Calculated properties

r2SCAN predicts that a random solid solution of CuGaSSe (I-42d, no. 122) has an average Cu–S bond length of 2.29 Å, an average Cu–Se bond length of 2.42 Å, an average Ga–S bond length of 2.31 Å and an average Ga–Se bond length of 2.41 Å.
r2SCAN predicts that a random solid solution of Ni1.5Pd1.5B (Pnma, no. 62) has an average Ni–B bond length of 2.04 Å and an average Pd–B bond length of 2.17 Å.
r2SCAN+U predicts that a random solid solution of NixCu1−xO (x = 0.625) (Fm-3m, no. 225) has an average Ni–O bond length of 2.10 Å and an average Cu–O bond length of 2.12 Å.
r2SCAN predicts that a random alloy of IrAs2.25P0.75 (Im-3) has an average Ir–As bond length of 2.45 Å, an average Ir–P bond length of 2.37 Å, an average first-neighbour As–As interatomic distance of 2.50 Å, an average As–P bond length of 2.45 Å and an average first-neighbour P–P interatomic distance of 2.38 Å.
r2SCAN predicts that a random solid solution of PtxAg1−xS (x = 0.867) (P42/mmc, no. 131) has an average Pt–S bond length of 2.33 Å and an average Ag–S bond length of 2.45 Å.
r2SCAN predicts that a random solid solution of Lu2Ru0.25Sn1.75O7 (Fd-3m, no. 227) has an average Ru–O bond length of 2.00 Å and an average Sn–O bond length of 2.04 Å.
r2SCAN predicts that a random alloy of Sc0.75Zr0.25Ni2Sn (Fm-3m) has an average Sc–Ni bond length of 2.71 Å and an average Zr–Ni bond length of 2.67 Å.
r2SCAN+rVV10 gives a random solid solution of MoxSi1−xTe2 (x = 0.933) (P63/mmc, no. 194) an average Mo–Te bond length of 2.73 Å and an average Si–Te bond length of 2.73 Å.
r2SCAN+rVV10 gives a random solid solution of CdTe1−xSx (x = 0.514) (F-43m, no. 216) an average Cd–Te bond length of 2.80 Å and an average Cd–S bond length of 2.56 Å.
r2SCAN predicts that a random solid solution of Zr5Ge0.75Pt2.25 (P63/mcm, no. 193) has an average Zr–Ge bond length of 2.89 Å, an average Zr–Pt bond length of 2.90 Å, an average first-neighbour Ge–Ge interatomic distance of 3.36 Å, an average Ge–Pt bond length of 3.42 Å and an average first-neighbour Pt–Pt interatomic distance of 3.16 Å.
r2SCAN predicts that a random alloy of Nb0.5Sc0.5B2 (P6/mmm) has an average Nb–B bond length of 2.47 Å and an average Sc–B bond length of 2.47 Å.
r2SCAN+rVV10 gives a random solid solution of SnS1−xSex (x = 0.9) (Pnma, no. 62) an average Sn–S bond length of 2.65 Å and an average Sn–Se bond length of 2.77 Å.
r2SCAN gives a random solid solution of ScxZr1−xN (x = 0.233) (Fm-3m, no. 225) (remark: Its Zr was calculated without spin, though such an ion may have a moment. In our three tests the state with spin was the lower, so these values may be a wrong state's) an average Sc–N bond length of 2.27 Å and an average Zr–N bond length of 2.29 Å.
r2SCAN gives a random solid solution of ScxY1−xVO4 (x = 0.875) (I41/amd, no. 141) an average Sc–O bond length of 2.25 Å and an average Y–O bond length of 2.34 Å.
r2SCAN gives a random alloy of Ca0.25Sr0.75Rh2Ge2 (I4/mmm) an average Ca–Rh bond length of 3.38 Å, an average Ca–Ge bond length of 3.26 Å, an average Sr–Rh bond length of 3.41 Å and an average Sr–Ge bond length of 3.28 Å.
r2SCAN gives a random alloy of Ag3Sn0.75Sb0.25 (Pmmn) an average Ag–Sn bond length of 2.99 Å and an average Ag–Sb bond length of 3.02 Å.
r2SCAN+U gives a random alloy of CaCr0.5Al1.5O4 (Pnma) an average Cr–O bond length of 2.00 Å and an average Al–O bond length of 1.94 Å.
r2SCAN gives a random solid solution of RuSi1−xZrx (x = 0.767) (Pm-3m, no. 221) an average Ru–Si bond length of 2.70 Å and an average Ru–Zr bond length of 2.78 Å.
r2SCAN gives a random solid solution of GaxSc1−xTaO4 (x = 0.25) (P2/c, no. 13) an average Ga–O bond length of 2.01 Å and an average Sc–O bond length of 2.11 Å.
r2SCAN+rVV10 predicts that a random solid solution of ZnSnxGe1−xAs2 (x = 0.375) (I-42d, no. 122) has an average Sn–As bond length of 2.60 Å and an average Ge–As bond length of 2.45 Å.
r2SCAN gives a random solid solution of IrSbS1−xTex (x = 0.75) (P213, no. 198) an average Ir–S bond length of 2.59 Å, an average Ir–Te bond length of 2.66 Å, an average Sb–S bond length of 2.59 Å and an average Sb–Te bond length of 2.79 Å.
r2SCAN gives a random solid solution of Gd2Ti1.5Ru0.5O7 (Fd-3m, no. 227) an average Ti–O bond length of 1.97 Å and an average Ru–O bond length of 2.00 Å.
r2SCAN predicts that a random solid solution of SrxBa1−xWO4 (x = 0.1) (I41/a, no. 88) has an average Sr–O bond length of 2.66 Å and an average Ba–O bond length of 2.76 Å.
r2SCAN+rVV10 gives a random solid solution of HgTe1−xSx (x = 0.114) (F-43m, no. 216) an average Hg–Te bond length of 2.82 Å and an average Hg–S bond length of 2.59 Å.
r2SCAN+rVV10 predicts that a random alloy of In0.246Al0.754P (F-43m) has an average In–P bond length of 2.52 Å and an average Al–P bond length of 2.38 Å.
r2SCAN predicts that a random alloy of RhAl0.75Mn0.25 (Pm-3m) has an average Rh–Al bond length of 2.58 Å and an average Rh–Mn bond length of 2.62 Å.
r2SCAN+rVV10 gives a random solid solution of CdxZn1−xTe (x = 0.629) (F-43m, no. 216) an average Cd–Te bond length of 2.81 Å and an average Zn–Te bond length of 2.65 Å.
r2SCAN predicts that a random solid solution of BxRu1−xAs (x = 0.933) (F-43m, no. 216) has an average B–As bond length of 2.08 Å and an average Ru–As bond length of 2.30 Å.
r2SCAN predicts that a random solid solution of Zn(GaxRh1−x)2O4 (x = 0.25) (Fd-3m, no. 227) has an average Ga–O bond length of 2.00 Å and an average Rh–O bond length of 2.05 Å.
r2SCAN gives a random solid solution of TaNbGaC (P63/mmc, no. 194) an average Ta–C bond length of 2.17 Å and an average Nb–C bond length of 2.19 Å.
r2SCAN predicts that a random solid solution of MgxZn1−xSiP2 (x = 0.375) (I-42d, no. 122) has an average Mg–P bond length of 2.50 Å and an average Zn–P bond length of 2.39 Å.
r2SCAN predicts that a random alloy of Ba0.1Ca0.9WO4 (I41/a) has an average Ba–O bond length of 2.65 Å and an average Ca–O bond length of 2.47 Å.